With DFT-PBEsol, we obtain for LaAgOSe [P4/nmm] (-2% uniaxial strain along [001]) (remark: without LO-TO splitting) a highest phonon wavenumber at q = 0 (without LO–TO splitting) of 423 cm⁻¹. Calculations on hexagonal BaCuP [P63/mmc] with DFT (r2SCAN) yield a volume per atom of 23.3 Å³/atom. Calculations on trigonal SnTi2Te6 [P-31m] with r2SCAN+rVV10 yield a DOS near EF (about ±0.2 eV) of 0.543 states/eV per atom. With DFT-PBEsol, we obtain for rhombohedral Sc2SeTe [R-3m] a DOS near EF (about ±0.2 eV) of 0.566 states/eV per atom, an average Fermi velocity of 3.373 10⁵ m/s, an arithmetic mean of the Voigt and Reuss shear moduli of 37.28 GPa, a VRH-averaged elastic modulus E of 96.66 GPa, an elastic stiffness c11 of 124.2 GPa and an elastic stiffness c12 of 51.22 GPa.